transition-state theory on HSE06-D3(BJ)//r²SCAN+rVV10 predicts that the reaction In(CH3)2* → InCH3* + CH3* (decomposition of an adsorbed fragment; the group's CH3 moves to a surface In atom that is bonded to its site, and its In atom bonds to a surface In atom that is bonded to its site) at two bonded surface atoms (In-CH3 and P-In(CH3)2) on otherwise clean InP(110) (1.47 nm² cell) (remark: r2SCAN+rVV10 missed its lab check on barriers; the surface rearranged as it relaxed) has a lg(k/s⁻¹), path start → TS, at 400 °C of 8.4, a lg(k/s⁻¹), path start → TS, at 550 °C of 9.3 and a lg(k/s⁻¹), path start → TS, at 700 °C of 9.8.
DD-PBE0 predicts that interstitial H in amorphous In-Si oxide (In:Si = 14:1) (mean over sites) (remark: a learned potential made the glass; not checked against measurements; in r2SCAN it would probably ionise first at some sites) has a min. hopping barrier (single hop), H moving among metals, charge state -1 of 0.83 eV.
HSE06 on r²SCAN geometries predicts that an O atom (bonded to 1 In, 1 Ga and 1 Zn; 2.66 Å from the defect) at an O vacancy with one H 2.4 Å away (charge -1; as H on metal; the missing O was bonded to 2 Ga and 1 Zn; the metals nearest to the vacant site are Zn at 1.4 Å, Ga at 1.4 Å, Ga at 2.0 Å, Zn at 3.4 Å and Zn at 3.7 Å) in amorphous InGaZnO4 (cooled at 3 K/ps) (remark: such values missed their lab check; a learned potential made the glass; it may ionize in a larger cell; metals trap two of the electrons, and in HSE06 such forms are almost never as stable as charge +1) has a ¹⁷O C_Q of 5.45 MHz.
r²SCAN ΔSCF on r²SCAN+rVV10 geometries gives an O atom (bonded to H and O; donating an H bond to O) of intact adsorbed H2O2 on hydroxylated m-ZrO₂(1̄11) slab with 4.5 bridge-bonded OH per nm² of surface (at a coverage of 0.75/nm²) (remark: its lab check passed, but had no case like this; at best metastable, as a reacted form is lower; a bond of the surface opens) an initial-state contribution to the O 1s core-level shift relative to the substrate peak of 1.76 eV.
rev-vdW-DF2 gives the reaction Ni(CH2CHCH2)(Cp)* → Ni(Cp)* + CH2CHCH2* on Ni-terminated δ-Ni2Si(100) (axes b < a < c) precovered with 22.9 Ni per nm² (A = 1.05 nm²) (remark: this method missed its lab check on clean surfaces' barriers; the barrier may be too high, as the path starts above the reactants' lowest state; the program warned about an electronic state; no saddle was found on the path) an E_max of the proposed path vs. gas-phase reactant of -3.68 eV.
r2SCAN gives an O atom (bonded to 3 Ga; 3.03 Å from the defect) at an O vacancy with one H 3.5 Å away (charge -1; as H on metal; the missing O was bonded to 2 Ga and 1 Zn; the metals nearest to the vacant site are Ga at 1.3 Å, Ga at 1.8 Å, Zn at 2.1 Å, Ga at 3.2 Å and Ga at 3.5 Å) in amorphous gallium zinc oxide with an atomic Ga:Zn ratio of 2:1 (remark: such values missed their lab check; a learned potential made the glass; metals trap two of the electrons) a ¹⁷O C_Q of 4.43 MHz and a ηQ of 0.81.
HSE06 on r²SCAN+rVV10 geometries gives the polar Pca2₁ phase of HfO₂ with 12.5 cat.% Al and compensating vacancies on 3.12% of O sites ((111) layer under equibiaxial strain of -2%, one Hf₂₈Al₄O₆₂ special quasi-random cell, domain-wall-free switching through Pbcm with oxygen displaced across the cation layers) (remark: a more distorted form of the stress-free polar phase is lower) a calculated VBM–CBM gap (at the transition state) of 4.88 eV.
r²SCAN+rVV10 gives a cluster of 3 Zn atoms on the clean rutile TiO₂(110) surface (no reaction with the surface) (remark: this method missed its lab check; depends on the slab's thickness; the flat form isn't level) an E_upright/heaped − E_flat of 1.55 eV.
r²SCAN+rVV10 predicts that MeSH adsorbed on bare monoclinic HfO2(-111) (undissociated, 0.76 molecules/nm²) (remark: at best metastable, as a reacted form is lower in r2SCAN+rVV10) has a deformation energy of the substrate of 0.19 eV, an energy cost of distorting the adsorbate from its free geometry to its adsorbed geometry of 0.05 eV, an interaction energy between the distorted adsorbate and distorted surface of -1.36 eV, a nonlocal dispersion contribution to the adsorption energy of -0.28 eV, an adsorption-induced change in zero-point energy of 0.05 eV and a largest harmonic wavenumber of the adsorbed species of 3144 1/cm.
rev-vdW-DF2 gives MoBr₄ on H-precovered Mo(110) (10.7 H/nm²) (A = 1.12 nm²) (remark: this method missed its lab check on clean surfaces; it may split as it lands) an adsorption energy ΔE_ads (exothermic negative) of -5.01 eV.
r²SCAN on r²SCAN+rVV10 geometries predicts that a C atom (in C4H10InO3; bonded to 3 H and C; one of 2 alike) of the adsorbed product of the step O-InEt2* + O3 → O-InEt(OOOEt)* (earlier: InEt3 binds at O-H and loses Et as C2H6) on SiO₂(101) (α-cristobalite, single SiOH: 4.9 nm⁻²) (at a coverage of 0.61/nm²) (remark: the product may have lower forms) has a ground-state q_Bader(C) of 0.05 e, a Bader charge on core-ionised C, counting the hole's positive charge of -1.09 e and a Bader electrons gained by the adsorbate upon core-hole creation (overestimates the charge transfer) of 0.08.
r2SCAN gives Ag substituting for Ru at the Σ3 (111)[11̄0] symmetric tilt grain boundary in RuAl with the CsCl structure (solute on the Ru site 1.2 Å away from the interface plane, boundary area of 0.62 nm² per solute atom) (remark: not checked against measurements) a solute segregation energy, referenced to a substitutional site in bulk RuAl (negative values favour segregation) of 0.75 eV.
LC-ωPBE-D3(BJ)/SMD//B3LYP-D4 predicts that aqueous Si-N acid hydrolysis of Si(NH₂)₂(OH)-NHSiH₃ (SiN cluster model) with H₃O⁺ (associative pathway, 6 additional explicit waters, etchant concentration 1 mol/L) (remark: this method missed its lab check; the change with temperature is unreliable; probably overstates the barrier, as another protonated group would leave first; ωB97M-V's Si-N barriers are far below those from measured etch rates) has a log10 k (Eyring, per bond, k in s⁻¹, 80 °C, 1 M etchant) of 3.7 and a log10 k (Eyring, per bond, k in s⁻¹, 160 °C, 1 M etchant) of 5.3.
r2SCAN gives a Ga atom (with a share of the trapped electrons; neighbours O at 1.88, 1.91 and 2.00 Å; nearest metal Zn at 2.38 Å; 1.34 Å from the defect) at an O vacancy with one H 4.0 Å away (charge -1; as H on metal; the missing O was bonded to 2 Ga and 2 Zn; the metals nearest to the vacant site are Ga at 1.3 Å, Zn at 1.8 Å, Zn at 2.1 Å, Zn at 3.2 Å and Zn at 3.4 Å) in amorphous Ga-Zn oxide (Ga:Zn = 1:1) (remark: not checked against measurements; a learned potential made the glass; metals trap two of the electrons; without the cell's charged background, about 0.2 eV higher per unit of positive charge; with the core hole its sign may differ) a Ga 1s binding energy shift in the initial-state approximation, relative to the Ga mean in the pristine film of -0.50 eV and an initial-state Ga 1s core-level shift (CLS) from the same atom's binding energy in the pristine structure of -0.30 eV.
HSE06 ΔSCF on r²SCAN+rVV10 geometries predicts that a C atom (in C2H5; bonded to 3 H and C) of reacted AlEt3 (split into C4H10Al (on Ga and O) and C2H5 (on Ga)) on bare β-Ga2O3(010) (coverage 0.73 per nm²) (remark: not checked against measurements; the surface is metastable, as it has a lower form; other products may be lower) has a C 1s binding energy shift relative to C bonded to 3 H and C in gas-phase AlEt3 of 0.09 eV.
PBEsol on r²SCAN geometries gives vacancy-assisted osmium migration in NiSi (space group Pnma) (Ni-substitutional, in a pair with V_Ni, axes chosen so that c > a > b, rich limits at Δμi = 0 or zero vacancy formation energy, whichever is reached first, without other compounds) (remark: the same calculation in r2SCAN missed its lab check; diffusion in real samples may be far faster) a diffusion activation energy at the equilibrium vacancy concentration under Ni-rich conditions of 5.02 eV and a diffusion activation energy at the equilibrium vacancy concentration under Si-rich conditions of 3.84 eV.